Within r2SCAN meta-GGA, ZnTaN2 (space group P3m1, trigonal) is found to have a volume per atom of 13.0 Å³/atom.